GGA-PBEsol run on diffusion of the pair of substitutional Cu and a vacancy on Al sites along the coincidence interface of Al3Sc(111) with Ta-terminated WC-type TaN(0001), commensurate 1:4 interface supercell, rotated 0°, TaN strained -1.6%/-1.6% (remark: the same calculation in r2SCAN missed its lab check; an idealized interface) finished: segregation energy from the same defect in bulk Al3Sc (negative if bound) = 0.62 eV
r2SCAN on HSE06 geometries run on zircon (ZrSiO4), Y–N complex (Y_Zr–N_O), charge 0, spin 1, about Cs symmetry, nucleus: O with 1 Si at 1.63 Å and 2 Zr at 2.15 to 2.30 Å, 2.6 Å from the atom with the most spin, mean of 2 alike finished: quadrupole coupling eQVzz/h of ¹⁷O = -2.22 MHz, net spin on the atom (in its Voronoi cell) = 0.071 electrons
r2SCAN-D4/SMD//B3LYP-D4 run on the aqueous cleavage of the Ge-Ge bond of GeH2(GeH3)-GeH3 (a cluster model of germanium) by OH⁻, 1 further explicit water, etchant at 1 mol/L, direct path with no adduct (remark: this method missed its lab check; with so few waters the separated reactants lie too high, so the etchant seems too reactive) finished: Gibbs energy of the reactant complex relative to the separated reactants (25 °C) = 26.2 kJ/mol, Gibbs energy of the intermediate relative to the separated reactants (with the bond broken and a new group on the center, 25 °C) = 50.0 kJ/mol, Gibbs energy of the second transition state relative to the separated reactants (H transfer, 25 °C) = 74.2 kJ/mol, Gibbs energy of the product complex relative to the separated reactants (25 °C) = 35.1 kJ/mol
r²SCAN run on amorphous Ga-Zn oxide (Ga:Zn = 1:2), O atom (bonded to 3 Ga; 2.84 Å from the defect) at an O vacancy (charge 0; the missing O was bonded to 2 Ga and 1 Zn; nearest metals Zn at 1.5 Å, Ga at 1.9 Å, Ga at 2.4 Å, Ga at 2.9 Å and Zn at 3.2 Å) (remark: such values missed their lab check; a learned potential made the glass; includes a lasting rearrangement of the glass) finished: quadrupole coupling C_Q of ¹⁷O = 6.20 MHz, field-gradient asymmetry η = 0.83
binary-encounter-Bethe (BEB) theory on G0W0 levels//ωB97X-D3(BJ) run on gaseous SeBr, name: selenium monobromide (remark: not checked against measurements) finished: total electron-impact ionization cross section at 10 eV = 0.178 Å², total electron-impact ionization cross section at 12 eV = 0.799 Å², total electron-impact ionization cross section at 15 eV = 2.36 Å², total electron-impact ionization cross section at 20 eV = 4.60 Å², total electron-impact ionization cross section at 30 eV = 7.19 Å², total electron-impact ionization cross section at 50 eV = 8.74 Å²
LAK on r2SCAN geometries run on a-InGaZnO (In:Ga:Zn = 4:1:1), Zn atom (bonded to 5 O; to 4 O without the defect; 3.96 Å from the defect) at an O vacancy (charge +2; the missing O was bonded to 3 In; nearest metals In at 2.3 Å, In at 2.5 Å, In at 2.8 Å, In at 3.0 Å and In at 3.1 Å) (remark: such values missed their lab check; a learned potential made the glass) finished: quadrupole coupling C_Q of ⁶⁷Zn = 17.8 MHz
harmonic transition-state theory on RPBE//rev-vdW-DF2 run on reaction MoH2(NH3)Cp2* → MoH(NH3)Cp2* + H* on Mo/N-terminated β-Mo2N(001) (remark: an adsorbate's ring lies on the surface, and has nearly left its metal; the barrier may be far too high, as the path may not begin at the reactant's lowest pose) finished: log10 of the forward rate constant in s⁻¹ (200 °C) = 7.6, log10 of the forward rate constant in s⁻¹ (300 °C) = 8.8, log10 of the forward rate constant in s⁻¹ (400 °C) = 9.6, log10 of the backward rate constant in s⁻¹ (300 °C, per site at unit coverages) = 9.3
r2SCAN+rVV10 with HSE06 band edges run on stibnite antimony(III) sulfide (Pnma), F interstitial (remark: a lower state may be missing; an unsure finite-size correction; the guest may have taken a host atom's site) finished: transition level above valence band (+5/+3) = 0.42 eV, transition level below conduction band (+5/+3) = 1.41 eV
r2SCAN+rVV10//rev-vdW-DF2 run on the reaction Si3H8* → SiH3SiH2SiH2* + H* on Si-terminated MnP-type RhSi(011) (axes b < a < c) precovered with 12.6 Si per nm², 1.58 nm² cell (remark: not checked against measurements; the search may have missed a lower arrangement of the layer) finished: reaction energy (each species adsorbed separately) = -0.97 eV
PBE0-D3(BJ) on r2SCAN+rVV10 geometries run on amorphous HfSiO4, reaction Si-O + H2S → Si-SH + H-O of one molecule with one Si-O bond, at one 1.6 Å bond picked for a low transition state, with the attacked Si bonded to 4 O, and the leaving O to 2 Si at an angle of 130° to the bond (remark: the same calculation in r2SCAN+rVV10 missed its lab check on reaction energies; a learned potential made the glass; the search is unsure in glasses with a metal; the molecule splits at another bond first; the attacked bond doesn't fully break) finished: reaction energy (from the free gas and the empty glass, negative if favourable) = -0.40 eV
ωB97M-V/SMD//B3LYP-D4 run on fourth intermediate in the aqueous cleavage of the Si-N bond of Si(NH2)2(OH)-NHSiH3 (a cluster model of silicon nitride) by acid hydrolysis with H3O⁺, 4 further explicit waters, etchant at 1 mol/L, associative path; at this point: adduct finished: Si-N Wiberg bond order (bond to the leaving group) = 0.64, intrinsic atomic orbital charge on the central Si = 1.76 e, intrinsic atomic orbital charge on the leaving N = -1.16 e
DFT-LDA run on charge-compensated Al-doped tetragonal HfO2 (P42/nmc) with Al on 12.5% of cation sites and vacancies on 3.12% of O sites, ε_xx = ε_yy = +2% referred to the polar phase's (001) plane, this phase's own lowest-energy orientation, one SQS realization, Hf28Al4O62 (remark: the same calculation in r2SCAN+rVV10 missed its lab check; a more distorted form of the stress-free polar phase is lower; the tetragonal cell is distorted, and is tetragonal only on average) finished: energy relative to the polar Pca21 film = -56.5 meV per formula unit
r²SCAN run on amorphous Ga-Zn oxide (Ga:Zn = 1:5), O atom (bonded to 1 Ga and 2 Zn; 2.87 Å from the defect) at an O vacancy (charge +2; the missing O was bonded to 2 Ga and 1 Zn; nearest metals Ga at 2.1 Å, Zn at 2.6 Å, Zn at 3.0 Å, Ga at 3.3 Å and Zn at 3.4 Å) (remark: not checked against measurements; a learned potential made the glass; without the cell's charged background, about 0.2 eV higher per unit of positive charge; with the core hole its sign may differ) finished: initial-state O 1s binding-energy shift (relative to its element's mean in the defect-free film) = 0.67 eV, initial-state O 1s binding-energy shift (relative to the same atom without the defect) = 0.74 eV
PBEsol with spin-orbit coupling run on an α-In2Se3-type monolayer of Ga2S2Se (S-Ga-S-Ga-Se from the bottom), relaxed from a polar start, fourfold metal below and sixfold above (remark: not checked against measurements) finished: valence band maximum relative to the vacuum above (at Γ) = -5.849 eV, conduction band minimum relative to the vacuum above (at Γ) = -5.033 eV
DFT-LDA run on a bilayer of GaSe-type Ga2SSe (S-Ga-Ga-Se from the bottom) on H-MoTe2 in AbA CaaC stacking, sites lettered from the bottom, anions in capitals, strained to a common lattice (remark: not checked against measurements) finished: calculated band gap = 1.0 eV
rev-vdW-DF2//r2SCAN+rVV10 run on amorphous SiO2 with 4.1 OH per nm², reaction O-H* + O-Al(acac)2* → (O)2Al(acac)* + Hacac (later ligand exchange; following O-H* + Al(acac)3 → O-Al(acac)2* + Hacac; the grafted Al is bonded to one O of the surface), 1.45 nm² cell (remark: r2SCAN+rVV10 missed its lab check on barriers; may be largely strain; one patch of a glass that a learned potential made) finished: activation barrier = 1.28 eV, reverse barrier (from the adsorbed products) = 0.27 eV, overall barrier (largest rise from any state to a later one, desorption included) = 1.68 eV
rev-vdW-DF2//r2SCAN+rVV10 run on In2O3(111) (bixbyite, Ia-3, fluorinated surface, 3.4 F/nm²), ligand transfer F* + SiCl4 → Cl* + SiFCl3, which hands Cl to a top In atom (originally bonded to 3 O and 3 F), A = 1.78 nm² per surface cell (remark: not checked against measurements; the reagent may bind far more strongly at the surface's O) finished: adsorption energy before reaction (negative if bound) = -0.36 eV
CCSD(T)//ωB97X-D3(BJ) run on gas-phase ligand exchange between BH2Br and AlH3 to form BH3 and AlH2Br (remark: not checked against measurements) finished: reaction enthalpy at 298 K = -73.1 kJ/mol
DD-r2SCAN run on anatase titania, Bi-for-Ti substitution, spin-polarized, total moment 0 μB at charge state +1 and 1 μB at charge state 0 (remark: one charge is never the lowest (negative U); the host also self-traps holes; such values missed their lab check) finished: vertical emission energy if radiative (hole capture at charge 0) = 2.05 eV
r²SCAN run on amorphous InGaZnO4 of low density (5.24 g/cm³), O atom (neighbours In at 2.09 Å (which has 6 O), In at 2.11 Å (3 O), In at 2.12 Å (5 O); 3.29 Å from the defect) at an O vacancy holding one H (charge 0; as H on metal; the missing O was bonded to 1 In and 2 Zn; nearest metals Zn at 1.6 Å, Zn at 2.0 Å, In at 2.1 Å, Zn at 3.8 Å and In at 4.0 Å) (remark: a learned potential made the glass; it may ionize in a larger cell; this form is never the stable one in HSE06) finished: net s spin on the atom (in its PAW sphere) = 0.010 electrons, net p spin on the atom (in its PAW sphere) = 0.049 electrons
r²SCAN run on platinum dialuminide (Fm-3m), Re-for-Al substitution, chemical-potential range limited by precipitation of the pure elements or by vacancies forming spontaneously, without other compounds as competing phases (remark: not checked against measurements) finished: solution energy (Pt-rich, Re from bulk Re) = 1.37 eV, solution energy (Al-rich, Re from bulk Re) = 2.82 eV
r²SCAN run on O vacancy with 2 N in place of 2 O beside it near the interface of SiO2 on the polar faces of GaN, 0.7 Å into amorphous SiO2 from interface 1 (Ga face, (0001), of GaN) (remark: one site in one model; one charge is only metastable; the defect moves or rebonds away from this site; includes a wider rearrangement of the stack; the same calculation in HSE06 missed its lab check) finished: transition level above valence band of GaN (0/-1) = 2.70 eV, transition level above valence band of GaN (-1/-2) = 3.25 eV
r2SCAN molecular dynamics run on fluorinated monoclinic-ZrO2(001) slab with 7.5 bridging F atoms/nm², recoil ejection of O from the surface, outward normal impulse on the oxygen atom, bound to the surface via 3 zirconium neighbors and recessed 1.75 Å from the highest atom, recoil energy 12.27 eV, one trajectory in a 1.07 nm² cell at 0 K finished: force pulling the O back (at 43.21 fs) = 1.68 eV/Å, force pulling the O back (at 55.35 fs) = 0.98 eV/Å, force pulling the O back (at 67.43 fs) = 0.61 eV/Å, force pulling the O back (at 84.11 fs) = 0.34 eV/Å
r2SCAN+rVV10 run on otherwise adsorbate-free GaSb(110) surface, reaction AsH2* → AsH* + H* (decomposition of an adsorbed fragment; the group's H moves to a surface Sb atom that is three or more bonds from its site, and its As atom bonds to a surface Ga atom that is two bonds from its site) at two bonded surface atoms (Ga-AsH2 and Sb-H), lateral cell area of 1.58 nm² (remark: the surface rearranged as it relaxed) finished: length of the new H-Sb bond in the product = 1.70 Å, length of the new As-Ga bond in the product = 2.43 Å
rev-vdW-DF2 run on single gallium adatom supported on monolayer PtSe2 in the 1T phase (remark: the same calculation in r2SCAN+rVV10 missed its lab check on metal adatoms) finished: adsorption energy from the free atom (negative if bound) = -1.865 eV
r²SCAN run on a-In-Ga-O (cation ratio In:Ga = 1:5), O atom (bonded to 1 In and 2 Ga; 2.65 Å from the defect) (the higher in shift of 2 such) at interstitial H (charge -1; as H on metal; nearest metals Ga at 1.6 Å, In at 2.0 Å, In at 3.3 Å, Ga at 3.4 Å and Ga at 3.5 Å) (remark: not checked against measurements; a learned potential made the glass; usually not the lowest form at this charge; without the cell's charged background, about 0.2 eV higher per unit of positive charge; with the core hole its sign may differ) finished: initial-state O 1s binding-energy shift (relative to its element's mean in the defect-free film) = -0.67 eV, initial-state O 1s binding-energy shift (relative to the same atom without the defect) = 0.05 eV
HSE run on alpha-Al2O3 (R-3c), Ca on Al's site next to La on Al's site, in its lowest form at each charge (remark: the supercell may bias an open shell's anisotropy; not checked against measurements) finished: change in formation energy at a hydrostatic volume change of -1.5% (charge 0) = 692 meV, change in formation energy at a hydrostatic volume change of +1.5% (charge 0) = -680 meV, change in formation energy at -2% biaxial strain in the (001) plane (charge 0) = 1911 meV, change in formation energy at +2% biaxial strain in the (001) plane (charge 0) = -1812 meV, change in formation energy at -1% strain under uniaxial stress along [100] in the most favourable orientation (charge 0) = 294 meV, change in formation energy at +1% strain under uniaxial stress along [100] in the most favourable orientation (charge 0) = -376 meV
B3LYP-D4/C-PCM run on second intermediate in Zr–O bond cleavage of Zr(OH)3-OZr(OH)3 (ZrO2 cluster model) by H3PO4 in water, 2 further explicit waters, etchant at 1 mol/L, a path on which the metal first binds the new group; at this point: with the bond whole and a new group other than water on the metal finished: Zr-O distance (bond to the leaving group) = 2.111 Å
r²SCAN run on Au replacing one Si atom near the interface of the SiO2/Si(001) stack after H addition, in the silicon, 3.6 Å away from interface 1 (remark: one site in one model; not checked against measurements) finished: transition level above valence band of Si (0/-1) = 0.64 eV
TASK run on V_O defect in the interface region of HfO2 on Ge(001), 1.1 Å into the amorphous HfO2 from interface 2, the lower (001) face of Ge against HfO2, at a site bonded to 1 Ge + 1 Hf (remark: one site in one model; shallow levels aren't counted; includes a wider rearrangement of the stack; a nearby site is lower; a lower state of another sort isn't counted) finished: stable charge across the gap of Ge = 0.00 e
rev-vdW-DF2 on r2SCAN+rVV10 geometries run on glassy MgSiO3, reaction Si-O + HBr → Si-Br + H-O of one molecule with one Si-O bond, at one 1.66 Å bond picked for a low transition state and for a low product, with the attacked Si bonded to 4 O, and the leaving O to 1 Si and 2 Mg at angles of 93° and 115° to the bond (remark: the same calculation in r2SCAN+rVV10 missed its lab check on reaction energies; a learned potential made the glass; other bonds change too; the search is unsure in glasses with a metal; the molecule splits at another bond first; the attacked bond doesn't fully break; counted from a lower form of the glass) finished: reaction energy (from the free gas and the empty glass, negative if favourable) = 0.65 eV
harmonic transition-state theory on optB88-vdW//rev-vdW-DF2 run on dissociation of adsorbed Ir(hfac)(CO)2 into adsorbed Ir(CF3C(O)CC(CF3)O)(CO)2 and adsorbed H on Ir(211) carrying 4.4 preadsorbed Al atoms per nm², 1.82 nm² cell, hfac: hexafluoroacetylacetonate (remark: the same calculation in rev-vdW-DF2 missed its lab check on clean surfaces' barriers; the barrier may be too high, as the path starts above the reactants' lowest state; may be too fast, as any rise to the separated fragments isn't counted) finished: log10 of the reaction probability per collision from the gas (300 °C) = 0.0